With MACE-MPA-0 (machine-learned potential), we obtain for the (100) surface of GdPt2Si2 in P4/nmm (4.2 Å film) a surface energy of 1.23 J/m².

With HSE03, we obtain for the Ca3SnSe4 (110) surface in P4/mmm (14.7 Å film) (remark: doubtful: it includes the strain energy of another functional's geometry) a surface energy of 0.34 J/m².

Calculations on the NiBi3 (010) surface in Pnma (10.2 Å film) with DFT (PBEsol) yield a surface energy of 0.61 J/m².

With HSE06 hybrid DFT, we obtain for the CaMg6Zn6 (10-11) surface in P6/mmm (4.2 Å film) (remark: doubtful: it includes the strain energy of another functional's geometry) a surface energy of 0.84 J/m².

Calculations on the RbTlI2 (11-20) surface in R3m (9.8 Å film) with r2SCAN+SOC (remark: doubtful: it includes the strain energy of another functional's geometry) yield a surface energy of 0.14 J/m².

Calculations on the LaNiCuAl2 (100) surface in P4/nmm (4.2 Å film) with r2SCAN meta-GGA yield a surface energy of 1.28 J/m².

Experiment gives TiO2 (anatase, I41/amd) a mean surface energy of 0.74 J/m² (anhydrous surface). Calculations on the anatase titanium dioxide (101) surface in I41/amd (14.0 Å film) with r2SCAN+D3(BJ)-ATM yield a surface energy of 0.82 J/m².

Calculations on the RhPd3 (100) surface in I4/mmm (7.7 Å film) with PET-OMat-S (machine-learned potential) yield a surface energy of 1.67 J/m².